Simulation summary

When the third transition state in the aqueous cleavage of the Ge-H bond of GeF3-H by HF (3 further explicit waters, etchant at 1 mol/L, associative path; at this point: Ge-H breaks and H transfer) is calculated with ωB97M-V/SMD//B3LYP-D4, the Ge-H Wiberg bond order (bond to the leaving group) is 0.27, the intrinsic atomic orbital charge on the central Ge is 1.83 e and the intrinsic atomic orbital charge on the leaving H is -0.12 e.
We ran scalar-relativistic r²SCAN on an isolated pair of neutral Sr and Pb atoms (lowest electronic state found, relative to the separate atoms) (remark: not checked against measurements) and found that its interaction energy (0.8 Å apart) is 720.6 eV, its interaction energy (0.9 Å apart) is 446.6 eV and its interaction energy (1 Å apart) is 284.8 eV.
We ran PBE0-D3(BJ)//ωB97X-D3(BJ) on an intermediate of the gas-phase ligand exchange Al(CH3CH(CH3)O)(CH3)2 + BH3 → AlH(CH3CH(CH3)O)(CH3) + BH2CH3 (singlet spin state, old bonds retained alongside the new) (remark: not checked against measurements) and found that its enthalpy at 298 K relative to the separated reactants is -141.6 kJ/mol.
When CH3O adsorbed on Mo/Si-terminated tetragonal MoSi2(110) is calculated with rev-vdW-DF2 (remark: this method missed its lab check), the formation energy (against CH4(g), H2O(g) and H2(g)) is 0.19 eV.
When fluorite-type cobalt disilicide is calculated with RPBE (remark: not checked against measurements), the ballistic conductance per area (across the (001) plane) is 0.784 ×10¹⁵ S/m², the ballistic conductance per area (across the (110) plane) is 0.783 ×10¹⁵ S/m², the ballistic conductance per area (across the (111) plane) is 0.811 ×10¹⁵ S/m² and the ballistic conductance per area (mean over all planes) is 0.791 ×10¹⁵ S/m².
We ran DFT (r2SCAN) on boron arsenide (F-43m) (tensile axis ∥ [100], all other σ_ij = 0) and found that its volume change (at 15% tensile strain) is 11.7 %, its volume change (at 17.5% tensile strain) is 14.2 %, its volume change (at 20% tensile strain) is 16.8 %, its volume change (at 22.5% tensile strain) is 19.5 %, its volume change (at 25% tensile strain) is 22.4 % and its volume change (at 27.5% tensile strain) is 25.1 %.
When titanium diffusing interstitially in tantalum disilicide (P6222) is calculated with DFT (r2SCAN), the magnetic moment of Ti (at the transition state) is 0.0 μB, the relaxation volume (at the transition state) is 21.2 Å³, the shortest Ti-Si distance (at the transition state) is 2.31 Å and the shortest Ti-Ta distance (at the transition state) is 2.56 Å.
When the aqueous oxidation of the Si-C bond of Si(OH)3-CH2SiH3 (a cluster model of SiC or SiCO) by H2O2 with F⁻ (3 further explicit waters, etchant at 1 mol/L, its parts already together, multistep oxidation) is calculated with PBE0-D3(BJ)/SMD//B3LYP-D4 (remark: this method missed its lab check), the Gibbs energy barrier at 25 °C (largest rise from the reactants or any minimum reached first) is 147.5 kJ/mol and the log10 of the Eyring rate per bond in s⁻¹ (25 °C, 1 mol/L of preassociated etchant) is -13.1.